[RPBE//rev-vdW-DF2] dissociation of adsorbed SiBr3CH3 into SiBr2CH3* and Br* on Si-terminated Mo5Si3(110) (remark: DFT didn't follow the whole path): transition-state energy relative to the gas-phase reactant = 1.11 eV
[PBEsol] layered hexagonal (held flat) Al0.75Sc0.25N with Be on 2.08% of the cation sites and O on 2.08% of the anion sites, stress-free, one quasi-random Al35Sc12BeN47O cell (remark: not checked against measurements): total energy relative to the wurtzite structure = 80.1 meV per formula unit
[HSE06] monoclinic HfO2, complex formed by sulfur on the oxygen site and tin on the hafnium site, charge -1, spin 1/2, on the O site with 3 Hf at a mean 2.08 Å, about C1 symmetry, nucleus: S with 1 Sn at 2.38 Å, 3 Hf at 2.39 to 3.06 Å and 1 O at 2.69 Å, part of the defect, 2.38 Å from the atom with the most spin (remark: this charge is never the stable one; the isotropic part lacks core polarization): isotropic hyperfine parameter a for ³³S = 44.1 MHz, anisotropic ³³S hyperfine parameter b (A∥ = a + 2b) = 15.3 MHz
[r²SCAN] AlN [F-43m, no. 216], in tension along [110], other stresses relaxed: true axial stress σ_t under 15% tensile strain = 31.3 GPa, true axial stress σ_t under 17.5% tensile strain = 32.8 GPa, true axial stress σ_t under 18.6% tensile strain = 33.0 GPa, true axial stress σ_t under 20% tensile strain = 32.7 GPa
[ωB97M-V/SMD//B3LYP-D4] acidic Zr–O hydrolysis (cluster: Zr(OH)3-OZr(OH)3, model for: ZrO2, etchant: aq. H3O⁺), 1 further explicit water, etchant at 1 mol/L, hydrolysis (remark: this method missed its lab check; a structure keeps a stray imaginary mode; the metal has fewer neighbors than in many solids, so may react far more easily than its film; the metal may hold too few waters; with so few waters the barrier may be far off; ωB97M-V's barriers on metals are below measured ones; forms with a further bridge, which can be much lower, were left out): activation free energy at 25 °C (largest rise from the reactants or any earlier minimum) = 54.7 kJ/mol, log10 of the pseudo-first-order Eyring rate constant per bond in s⁻¹ at 25 °C and 1 mol/L etchant = 3.2
[r²SCAN+rVV10//rev-vdW-DF2] SiH4 adsorbed on F-precovered Ir(211) with 14.6 F atoms per nm², 1.09 nm² cell (remark: the same calculation in rev-vdW-DF2 missed its lab check on clean surfaces; the layer rearranges into a lower form than its reference; it may split as it lands): binding energy to the surface (negative if bound) = -1.26 eV
[LAK with a full core hole on r²SCAN geometries] amorphous In-Ga-Zn-O (In:Ga:Zn = 2:1:3), O atom (of a hydroxyl; neighbours Zn at 1.98 Å (which has 4 O), In at 2.17 Å (6 O), Zn at 2.19 Å (5 O); H at 1.013 Å; 1.01 Å from the defect) at interstitial H (charge +1; as a hydroxyl; nearest metals Zn at 2.4 Å, Zn at 2.5 Å, In at 2.5 Å, Ga at 2.7 Å and In at 2.7 Å) (remark: such values missed their lab check; a learned potential made the glass; includes a lasting rearrangement of the glass): O K-edge absorption onset shift relative to the same atom without the defect = 2.26 eV, O K-edge absorption centroid shift relative to the same atom without the defect = 1.35 eV
[LC-ωPBE-D3(BJ)/SMD//B3LYP-D4] Si–Ge bond oxidation reaction between SiH(OH)2-GeH3 (cluster representation of SiGe) and the aqueous H2O2/HF system, 3 further explicit waters, etchant at 1 mol/L, its parts already together, multistep oxidation (remark: this method missed its lab check): ΔG of the product complex vs. separated reactants (25 °C) = -460.8 kJ/mol
[optB86b-vdW on r²SCAN geometries] NbC [Fm-3m], Cd migration by the vacancy mechanism, on C's site, paired with a vacancy of C (remark: not checked against measurements): E_b(solute–vacancy), with E_b > 0 for attraction = 0.00 eV
[HSE06 on r²SCAN geometries] amorphous InGaZnO4 generated with a cooling rate of 3 K/ps, O atom (bonded to 1 In, 1 Ga and 1 Zn; 3.03 Å from the defect) at interstitial H (charge -1; as a hydroxyl; nearest metals Ga at 2.4 Å, Ga at 2.4 Å, Zn at 2.6 Å, Ga at 3.2 Å and Ga at 3.3 Å) (remark: such values missed their lab check; a learned potential made the glass; it may ionize in a larger cell; metals trap two of the electrons, and in HSE06 such forms are almost never as stable as charge +1): C_Q(¹⁷O) = 5.28 MHz
[HSE06 on r²SCAN geometries] amorphous In-Zn mixed oxide with a molar In-to-Zn ratio of 1:5, H atom (neighbours Zn at 1.57 Å (which has 3 O), Zn at 1.74 Å (3 O); nearest O at 2.41 and 2.48 Å) at an O vacancy with one H 2.0 Å away (charge 0; as H on metal; the missing O was bonded to 4 Zn; the metals nearest to the vacant site are Zn at 1.9 Å, Zn at 1.9 Å, Zn at 2.3 Å, Zn at 2.4 Å and Zn at 3.4 Å) (remark: not checked against measurements; a learned potential made the glass; it may ionize in a larger cell; this form is never the stable one in HSE06): A_iso(¹H) = 41.9 MHz, ¹H A-tensor principal value (smallest by absolute value) = 39.5 MHz, principal hyperfine parameter A_ii of ¹H (second largest in magnitude) = 39.8 MHz, A_max(¹H) (hyperfine principal value of largest magnitude) = 46.6 MHz
[binary-encounter-Bethe (BEB) theory on G0W0 levels//ωB97X-D3(BJ)] gaseous Ru(NH2)2, name: diamidoruthenium (remark: not checked against measurements; a ground state's spin is unsure): Maxwellian electron-impact ionization rate coefficient at T_e = 2 eV = 1.2e-15 m³/s, Maxwellian electron-impact ionization rate coefficient at T_e = 3 eV = 6.3e-15 m³/s, Maxwellian electron-impact ionization rate coefficient at T_e = 5 eV = 2.9e-14 m³/s, Maxwellian electron-impact ionization rate coefficient at T_e = 10 eV = 1.2e-13 m³/s
[HSE06] GaN, complex formed by manganese on the gallium site and oxygen on the nitrogen site, in its lowest form at each charge (remark: not checked against measurements): relaxation volume ΔV_rel of the 0 charge state = 4.0 Å3, strain derivative of the formation energy in charge state 0 under tensile biaxial strain in the (001) plane = -84 meV/%, rate of change of the formation energy with uniaxial-stress tensile strain along [100], q = 0, lowest value over orientations = -31 meV/%, strain derivative of the defect formation energy for uniaxial stress along [100] (tensile strain positive), charge state 0, maximum over defect orientations = -25 meV/%
[r²SCAN] amorphous In-Zn oxide (In:Zn = 1:1), Zn atom (neighbours O at 1.87, 1.93 and 2.15 Å; H at 1.54 Å; nearest metal Zn at 2.83 Å; 1.54 Å from the defect) at an O vacancy with one H 3.6 Å away (charge -1; as H on metal; the missing O was bonded to 1 In and 3 Zn; the metals nearest to the vacant site are In at 2.0 Å, Zn at 2.1 Å, In at 2.4 Å, In at 2.6 Å and Zn at 3.1 Å) (remark: not checked against measurements; a learned potential made the glass; it may ionize in a larger cell; metals trap two of the electrons, and in HSE06 such forms are almost never as stable as charge +1; without the cell's charged background, about 0.2 eV higher per unit of positive charge; with the core hole its sign may differ): Zn 1s XPS binding energy shift (initial-state approximation) referenced to the mean of all Zn sites in the defect-free film = 0.60 eV, Zn 1s binding energy shift without final-state effects, relative to the same atom in the absence of the defect = 0.45 eV
[HSE06] Ge4SeS3 [P-1, no. 2], sodium at an interstitial site, an ordered alloy (remark: the carriers may be the host's own; a lower state may be missing; a further charge may be stable; this method missed its lab check): stable dopant charge state q (the only one) = 1 e
[HSE06] monoclinic ZrO2, nickel on the zirconium site, net spin 2 μB at charge +2 and 1 μB at charge +1, in a metastable form at charge +2 (remark: the same atoms are lower as another defect; such energies were too low in their lab check): classical (Franck-Condon) emission energy for radiative electron capture at charge +2 = 3.78 eV
[HISS] AlAs, aluminum-on-arsenic antisite, net spin 0 μB at charge +4 and 1 μB at charge +3 (remark: one charge is never the lowest (negative U); from an extrapolated curve; such barriers missed their lab check, and real ones can be far lower): ΔE_b for electron capture, q = +4 (classical, from potential energy curves along the configuration coordinate) = 1.38 eV
[ωB97M-V/C-PCM//B3LYP-D4] the aqueous cleavage of the Ti-O bond of Ti(OSiH3)2(OH)-OSiH3 (a cluster model of a silicate of Ti) by HF, 3 further explicit waters, etchant at 1 mol/L, a path on which the metal first binds the new group (remark: this method missed its lab check; includes the metal's uptake of water; the metal may hold too few waters; forms with a further bridge, which can be much lower, were left out): ΔG of the product complex vs. separated reactants (25 °C) = -9.4 kJ/mol
[ωB97M-V//ωB97X-D3(BJ)] gaseous BCl(NC4H8), name: chloro(pyrrolidino)boron (remark: not checked against measurements): adiabatic ionization potential = 6.08 eV
[ωB97M-V/SMD//B3LYP-D4] the first transition state in the aqueous cleavage of the In-N bond of In(OH)2(H2O)-NHIn(OH)2(H2O) (a cluster model of InN) by HCl, 3 further explicit waters, etchant at 1 mol/L, its parts already together, a path on which the metal first binds the new group; at this point: In-Cl forms: Wiberg bond index of the In–N bond to the leaving group = 0.48, central In atomic charge (IAO) = 1.50 e, q_IAO(leaving N) = -1.00 e, Wiberg bond index of the forming In–Cl bond = 0.21
[r²SCAN+rVV10] amorphous Si2N2O (NH2: 1.7 nm⁻², OH: 3.4 nm⁻², NH: 3.4 nm⁻²), O atom (in C2HF3O2; bonded to C, and to Si of the surface) of reacted CF3COOH (inserted into a surface Si-N bond), coverage 0.85 per nm² (remark: one small patch, and a learned potential made the glass; the surface is metastable, as it has a lower form; other products may be lower): d_O-C = 1.42 Å, r(O_ads–Si_surf) = 1.64 Å, vertical distance above the highest heavy atom of the adsorbate-free surface = -0.7 Å
[PBEsol ΔSCF on r²SCAN+rVV10 geometries] (0001) surface of ruthenium with every fcc hollow occupied by one hydrogen atom, surface Ru atom (bonded to 2 H and 9 Ru; level with the adsorbate-free surface's top heavy atom) beside reacted SiH2(NHtBu)2 (turned into C8H23N2Si (with H from the slab, on Ru)), coverage 0.63 per nm² (remark: its lab check passed, but had no case like this; other products may be lower): Ru 3d5/2 core-level binding energy relative to E_F (calibrated against one experimental peak) = 279.67 eV, binding energy offset of the ruthenium 3d5/2 photoemission peak from the substrate's own peak = -0.33 eV
[LC-ωPBE-D3(BJ)/SMD//B3LYP-D4] acidic Si–O hydrolysis (cluster: Si(OH)2F-OSi(OH)3, model for: SiO2, etchant: aq. H3O⁺), 4 further explicit waters, etchant at 1 mol/L, associative path (remark: this method missed its lab check; probably too high, as the hydronium must stay beside the bond): ΔG(separated reactants → reactant complex) at 25 °C = 16.1 kJ/mol, ΔG‡(TS1) vs. separated reactants (Si–O formation, 25 °C) = 49.8 kJ/mol, free energy of intermediate 2 (an adduct) with respect to the isolated reactants at 25 °C = 56.8 kJ/mol, G_rel of the 3rd TS (H transfer, T = 25 °C, zero at separated reactants) = 66.2 kJ/mol, G_rel of the 3rd intermediate (adduct, T = 25 °C, zero at isolated reactants) = 65.1 kJ/mol, ΔG(isolated reactants → Si–O cleavage TS4) at 25 °C = 67.7 kJ/mol
[RPBE on r²SCAN geometries] Li on Cu's site in amorphous Cu50Zr50, mean over sites (remark: not checked against measurements; a learned potential made the glass): E_sub with μ_Li and μ_Cu set to the bulk elements = 0.96 eV
[RPBE//rev-vdW-DF2] SiCl3I(ads) → SiCl2I(ads) + Cl(ads) on CoSi2(110) with mixed Co/Si termination (remark: a lower path, on which other bonds change too, may exist): transition-state energy relative to the gas-phase reactant = 1.26 eV
[LAK on r²SCAN geometries] amorphous In-Ga mixed oxide with a molar In-to-Ga ratio of 3:1, O atom (bonded to 3 In; 2.84 Å from the defect) at an O vacancy (charge 0; the missing O was bonded to 4 In; nearest metals In at 1.5 Å, In at 2.2 Å, In at 2.2 Å, In at 2.5 Å and In at 3.7 Å) (remark: such values missed their lab check; a learned potential made the glass): C_Q(¹⁷O) = 4.81 MHz
[LDA] polar orthorhombic (Pca21) Hf0.5Zr0.5O2 with K on 6.25% of the cation sites and compensating vacancies on 4.69% of the O sites, stress-free, one quasi-random Hf15Zr15K2O61 cell (remark: not checked against measurements; a more distorted form of the stress-free polar phase is lower): direction-averaged optical permittivity = 5.15
[LAK on r²SCAN geometries] amorphous Ga-Zn mixed oxide with a molar Ga-to-Zn ratio of 5:1, Zn atom (bonded to 4 O; 3.72 Å from the defect) at an O vacancy holding two H (charge +2; as one H on metal and a hydroxyl; the missing O was bonded to 3 Ga; nearest metals Ga at 1.8 Å, Ga at 2.0 Å, Ga at 2.2 Å, Ga at 3.1 Å and Zn at 3.6 Å) (remark: such values missed their lab check; a learned potential made the glass): ⁶⁷Zn NQCC (C_Q) = 35.4 MHz
[HSE06 on r²SCAN geometries] amorphous Ga-Zn mixed oxide with a molar Ga-to-Zn ratio of 1:1, Zn atom (bonded to 4 O at 1.94 to 2.14 Å) (the higher in coupling of 2 such), defect-free, quenched sample 4 (remark: such values missed their lab check; a learned potential made the glass): ⁶⁷Zn NQCC (C_Q) = 18.5 MHz
[PBEsol] clean (110) surface of tungsten, band of the rock of CH2 bonded to C and Ru (mixed with the rock of CH3 bonded to C; twist of CH2 bonded to C and Ru; the lower in wavenumber of 2 such; one mode per cell) at the reacting site after the step Ru(dmbd)(CO)3 → Ru(dmbd)(CO)2* + CO* (dmbd = 2,3-dimethylbutadiene), 1.1 nm² cell (remark: not checked against measurements; the product may have lower forms): IR band intensity per simulation cell (electric field along the surface normal) = 0.6 km/mol
[HSE06] non-crystalline Al2O3 layer over a non-crystalline InGaZnO4 underlayer, Zn atom (bonded to 4 O at 1.97 to 2.03 Å; 1.9 Å from the defect's centre; 4.1 Å into the amorphous InGaZnO4 from the interface) at an O vacancy (charge +2; 3.9 Å into the amorphous InGaZnO4 from the interface) in a stack (remark: one small model of the interface; includes a wider rearrangement of the stack; an unsure alignment): ground-state intrinsic atomic orbital (IAO) charge on the zinc atom = 1.54 e
[dielectric-dependent range-separated hybrid r²SCAN] OH on S's site in free-standing monolayer GeS (puckered): favored charge state with the Fermi energy at the gap centre = 0.00 e, most positive thermodynamically stable charge = 1 e, q_min (stable charge states) = -1 e